DFT results

compound  space group  case  method  remark  result
IrPtAg2Al4  P4mm  +3% uniaxial strain along [100], other dimensions held  MACE-MPA-0 (machine-learned potential)  -  strain-induced change in total energy 6.342 meV atom⁻¹; uniaxial stress (tension positive) 4.048 GPa
Mo$_{2}$Y$_{2}$O$_{7}$ pyrochlore  -  uniaxial strain ε = +0.8% along [001]  SevenNet-l3i5 (machine-learned potential)  -  strain-induced change in total energy 0.459 meV atom⁻¹; uniaxial stress (tension positive) 1.437 GPa
GaZnAgSe$_{3}$  Cm  +1.5% [010] uniaxial strain, lateral dimensions fixed  MACE-MPA-0 (machine-learned potential)  -  strain-induced change in total energy 1.288 meV atom⁻¹; uniaxial stress (tension positive) 1.079 GPa
Ga$_{6}$N$_{2}$P$_{3}$As  P3m1  shear strain of +1.5% between the [1-100] and [0001] directions  PET-OMAD-S (machine-learned potential)  -  strain-induced change in total energy 0.565 meV atom⁻¹; shearing stress (τ) 0.659 GPa
HgPdCs$_{2}$Br$_{6}$  I4/mmm  uniaxial strain ε = -1% along [100]  PBEsol  -  strain-induced change in total energy 0.166 meV atom⁻¹; uniaxial stress (tension positive) -0.162 GPa
Cd$_{2}$SSe  R-3m  shear strain of +3% between the [1-100] and [11-20] directions  PBEsol+D3  -  strain-induced change in total energy 2.063 meV atom⁻¹; shearing stress (τ) 1.124 GPa
8H-SiC  -  shear strain of +1.8% between the [11-20] and [1-100] directions  Tersoff (force field)  -  strain-induced change in total energy 1.889 meV atom⁻¹; shearing stress (τ) 3.247 GPa
O3-CrLiO$_{2}$  -  uniaxial strain ε = +0.8% along [0001]  rigid-ion Morse (force field)  not the ground state  strain-induced change in total energy 0.295 meV atom⁻¹; uniaxial stress (tension positive) 1.342 GPa
Mo$_{2}$TiHfO$_{10}$  P-1  uniaxial strain ε = +0.8% along [001]  PBEsol  -  strain-induced change in total energy 0.694 meV atom⁻¹; uniaxial stress (tension positive) 1.788 GPa
XeC2O4F2  C2/m  -4.5% biaxial strain in the (100) plane, other dimensions held  r2SCAN+D3(BJ)  -  strain-induced change in total energy 9.900 meV atom⁻¹; average in-plane stress (tensile positive) -1.772 GPa
RbSeO$_{2}$F  P2$_{1}$/m  ε$_{biax}$ = +1.6% in the (001) plane  r2SCAN  -  strain-induced change in total energy 1.038 meV atom⁻¹; average in-plane stress (tensile positive) 0.740 GPa
YLiBr$_{4}$  P2/m  +2% [010] uniaxial strain, lateral dimensions fixed  r2SCAN+D3(BJ)  -  strain-induced change in total energy 1.677 meV atom⁻¹; uniaxial stress (tension positive) 0.909 GPa
PbGe$_{3}$SSe$_{3}$  Cm  uniaxial strain ε = -1.5% along [010]  MACE-MPA-0 (machine-learned potential)  -  strain-induced change in total energy 0.658 meV atom⁻¹; uniaxial stress (tension positive) -0.565 GPa
Co$_{2}$FeB  Pnma  ε$_{biax}$ = +1% in the (100) plane  MACE-MPA-0 (machine-learned potential)  -  strain-induced change in total energy 1.855 meV atom⁻¹; average in-plane stress (tensile positive) 3.110 GPa
Sn$_{3}$Ge$_{12}$Si  R3m  ε$_{biax}$ = +1.6% in the (0001) plane  SevenNet-l3i5 (machine-learned potential)  -  strain-induced change in total energy 3.559 meV atom⁻¹; average in-plane stress (tensile positive) 1.361 GPa
MoAs$_{2}$  Cmc2$_{1}$  ε$_{biax}$ = +1% in the (001) plane  PET-OMat-S (machine-learned potential)  -  strain-induced change in total energy 2.766 meV atom⁻¹; average in-plane stress (tensile positive) 2.500 GPa
C$_{18}$H$_{10}$Cl$_{2}$O$_{2}$S$_{2}$  P-1  uniaxial strain ε = -1.5% along [100]  rVV10  -  strain-induced change in total energy 0.165 meV atom⁻¹; uniaxial stress (tension positive) -0.219 GPa
MoP  P63/mmc  +1% biaxial strain in the (0001) plane  PET-OMat-S (machine-learned potential)  -  strain-induced change in total energy 2.177 meV atom⁻¹; average in-plane stress (tensile positive) 2.386 GPa
Si$_{5}$C$_{2}$Sn$_{3}$  Cm  uniaxial strain ε = +2% along [010]  r2SCAN  doubtful: the k-mesh, or the interpolation on it, may be too coarse  strain-induced change in total energy -0.113 meV atom⁻¹; uniaxial stress (tension positive) -0.449 GPa
TaScO$_{4}$  Cmmm  +2% [010] uniaxial strain, lateral dimensions fixed  PBEsol  -  strain-induced change in total energy 3.988 meV atom⁻¹; uniaxial stress (tension positive) 5.633 GPa
VTiN$_{2}$  R-3m  uniaxial strain ε = +1.2% along [11-20]  GFN1-xTB (tight binding)  -  strain-induced change in total energy 1.042 meV atom⁻¹; uniaxial stress (tension positive) 2.804 GPa
Sn$_{2}$SSe  -  2D sheet, +2.25% equibiaxial in-plane strain  PET-MAD-S 1.6 (machine-learned potential)  doubtful: it relaxed to a cell whose proportions differ from the given one's by over 8%  strain-induced change in total energy 5.468 meV atom⁻¹; avg. in-plane σ$_{2D}$ (tension > 0) 0.786 N/m
BaGe$_{2}$As$_{2}$  P4$_{2}$mc  shear strain of +3% between the [001] and [100] directions  r2SCAN  -  strain-induced change in total energy 2.394 meV atom⁻¹; shearing stress (τ) 0.943 GPa
SnSi$_{3}$O$_{8}$  Immm  uniaxial strain ε = -2.25% along [100]  MACE-MPA-0 (machine-learned potential)  -  strain-induced change in total energy 7.134 meV atom⁻¹; uniaxial stress (tension positive) -11.14 GPa